intermetallic FePt6Pd [#123]; SCAN; density of states within about 0.2 eV of the Fermi level 0.863 states/eV per atom; spin polarisation near the Fermi level -4.96 %; largest spin moment on one atom 3.475 μB
La3Pt3InGaSn [#6], -1.5% biaxial strain parallel to (100); PBEsol; density of states within about 0.2 eV of the Fermi level 0.593 states/eV per atom; energy relative to the unstrained cell 5.131 meV/atom; mean in-plane stress, positive in tension -2.578 GPa
intermetallic Mg6SnAl [#123]; r²SCAN; density of states within about 0.2 eV of the Fermi level 0.394 states/eV per atom
MnCo [Pnma]; LDA; density of states within about 0.2 eV of the Fermi level 1.105 states/eV per atom
Pt2Si3 (platinum silicide) [#164]; BLYP; density of states within about 0.2 eV of the Fermi level 0.485 states/eV per atom
BaY2N2 [I4/mmm], on the lattice of BaY2O2; LDA; density of states within about 0.2 eV of the Fermi level 0.915 states/eV per atom
intermetallic Hf2W7 [#164], -2% biaxial strain parallel to (0001); PBEsol; density of states within about 0.2 eV of the Fermi level 0.580 states/eV per atom; energy relative to the unstrained cell 16.64 meV/atom; mean in-plane stress, positive in tension -7.693 GPa
intermetallic CoRh4Ni2Cu [#99], fixed CoPt4Ni2Cu cell; r²SCAN; density of states within about 0.2 eV of the Fermi level 1.012 states/eV per atom; spin polarisation near the Fermi level -55.01 %; largest spin moment on one atom 2.261 μB
intermetallic TiNiAl [#194]; r²SCAN; density of states within about 0.2 eV of the Fermi level 0.754 states/eV per atom
Sr2ScCuO6 (strontium scandium copper oxide) [#225], fixed Sr2ScAuO6 cell; vdW-DF; density of states within about 0.2 eV of the Fermi level 0.703 states/eV per atom
ZrTe2 (zirconium telluride) [#186], uniaxial [11-20] strain of +3.6%, laterally clamped; rev-vdW-DF2; density of states within about 0.2 eV of the Fermi level 0.328 states/eV per atom; energy relative to the unstrained cell 7.561 meV/atom; uniaxial stress, positive in tension 2.220 GPa
hexagonal close-packed Ru, strained +3.38% in shear between [1-100] and [0001]; LDA; density of states within about 0.2 eV of the Fermi level 0.788 states/eV per atom; mean Fermi velocity 6.644 10⁵ m/s; energy relative to the unstrained cell 10.15 meV/atom; shear stress 7.295 GPa
intermetallic FeRu4In5 [#123]; r²SCAN; density of states within about 0.2 eV of the Fermi level 0.833 states/eV per atom; spin polarisation near the Fermi level -12.70 %; largest spin moment on one atom 2.684 μB
KMn4As3 (potassium manganese arsenide) [#123]; optPBE-vdW (remark: doubtful: it relaxed to a cell whose proportions differ from the given one's by over 8%); density of states within about 0.2 eV of the Fermi level 0.611 states/eV per atom; spin polarisation near the Fermi level -26.55 %; largest spin moment on one atom 2.367 μB
intermetallic HfV2In [#123]; r2SCAN+SOC (remark: not the ground state; doubtful); density of states within about 0.2 eV of the Fermi level 1.297 states/eV per atom
TiCo3CuAl [Amm2]; r²SCAN; density of states within about 0.2 eV of the Fermi level 0.788 states/eV per atom; spin polarisation near the Fermi level -31.26 %; largest spin moment on one atom 1.706 μB